DFT results

## layered hexagonal phase of AlN containing indium at 4.17% and gadolinium at 4.17% of the cation sites, constrained to stay flat, fully relaxed Al44In2Gd2N48 supercell, one special quasi-random structure
r²SCAN+rVV10 results
effective coordination number of aluminum: 4.5
average bond length of Al: 1.951 Å
effective coordination number of indium: 4.9
average bond length of In: 2.150 Å
effective coordination number of gadolinium: 4.9
average bond length of Gd: 2.224 Å

## hexagonal Si2Ta (P6_222), In diffusing by the vacancy mechanism, substituting for Si, as a complex with a vacant Si site
PBEsol on r²SCAN geometries results
remark: not checked against measurements; activation energies built on it missed their lab check
migration energy in the (001) plane: 0.98 eV
upper bound on the barrier to 3D long-range migration, Em: 1.02 eV
highest saddle-point energy for solute jumps, relative to the most stable solute–vacancy pair: 0.72 eV

## Rh(CH2CHCH2)(CO)2* → Rh(CH2CCH2)(CO)2* + H* on Si-terminated RhSi(011) (MnP type, b < a < c) with 20.2 Rh nm⁻² preadsorbed, A = 1.58 nm²
harmonic transition-state theory on RPBE//rev-vdW-DF2 results
remark: the surface itself rearranges; may be too fast, as any rise to the separated fragments isn't counted
log10 of the reactive sticking coefficient at 300 °C: 0.0

## AP-stacked bilayer PtS2 along the sliding path from AbC AcB to AbC BaC, 1 GPa out-of-plane compression, bottom-to-top site notation, anions capitalized
optB86b-vdW results
remark: not checked against measurements; this method probably binds layers somewhat too strongly
activation energy for interlayer sliding: 33.91 meV per unit cell
sliding energy barrier per unit area: 3.118 meV/Å^2

## Al0.75Sc0.25N with 6.25% cation-site Hf doping compensated by 2.08% cation-site vacancies in the layered-hexagonal (h-BN-type) phase, layers held planar, Al32Sc12Hf3N48 SQS supercell, one configuration, coherent with wurtzite (0001) at 0% biaxial strain
r²SCAN+rVV10 results
effective coordination number of aluminum: 3.6
average bond length of Al: 1.865 Å
effective coordination number of scandium: 4.4
average bond length of Sc: 2.052 Å
effective coordination number of hafnium: 4.5
average bond length of Hf: 2.038 Å

## hydroxylated α-cristobalite SiO2(101) (single silanols, 4.9 OH/nm²), band of the bend of OH bonded to Si (the higher in wavenumber of 2 such; one mode per cell) at the reacting site before the step O-Ru(C5H5)* + H2O + H2O → O-Ru(OH)* + CpH + H2O (earlier: RuCp2 binds at O-H and loses Cp as CpH), simulation cell of 1.6 nm²
rev-vdW-DF2 results
remark: such values missed their lab check in r2SCAN+rVV10
harmonic normal-mode frequency: 1037 1/cm

## antipolar orthorhombic (Pbca) Hf0.5Zr0.5O2 with Al on 6.25% of the cation sites and Ta on 6.25% of the cation sites, clamped to the polar phase's (001) plane at 0% biaxial strain, in its own lowest orientation, one quasi-random Hf14Zr14Al2Ta2O64 cell
r²SCAN+rVV10 results
remark: not checked against measurements
smallest pseudocubic lattice constant: 4.973 Å
intermediate axis length of the pseudocubic unit cell: 4.998 Å
longest pseudocubic axis: 5.252 Å

## an extra Rh atom in amorphous SiOₓ with x = 1.5, charge +1, mean over cells
r²SCAN+rVV10 on r²SCAN geometries results
remark: not checked against measurements; the glass is a bond-switching model; charge or spin leaves the guest in some cells; an electronic state is unsure; a lower path may be missing
diffusion barrier for 10 Å of travel starting at the global-minimum site: 3.18 eV

## w-AlN, Hf at the Al position adjacent to Li at the Al position, charge -1, atom: Li with 4 N at 1.98 to 2.08 Å, part of the defect
r2SCAN results
Li Bader charge q (ground state): 0.83 e

## monoclinic HfO2 (P2_1/c), W at the Hf position adjacent to a vacancy on the Hf sublattice, net spin moment: 0 μB for charge 0, 1 μB for charge -1
HSE06 results
remark: one charge is never the lowest (negative U); such values missed their lab check
E(q = -1, Req of q = 0) − E(q = -1, Req of q = -1): 3.11 eV

## zinc blende AsGa (F-43m), Mg at the Ga position adjacent to interstitial H, charge -1, spin 1/2, about Cs symmetry, nucleus: Ga with 4 As at 2.41 to 2.47 Å, 4.86 Å from the atom with the most spin
HSE06 results
remark: this charge is never the stable one; not fully relaxed; the isotropic part lacks core polarization
⁶⁹Ga isotropic hyperfine coupling: 195 MHz
b(⁶⁹Ga) (axial hf term, A∥ = a + 2b): 5.24 MHz

## 4H-CSi, Os at the Si position, 4H polytype, charge +2, spin 1, on the quasi-cubic site of Si, about C3v symmetry, nucleus: Si with 4 C at 1.86 to 1.94 Å, 3.11 Å from the atom with the most spin, mean of 3 alike
PBEsol on HSE06 geometries results
local spin population from Voronoi analysis: 0.028 electrons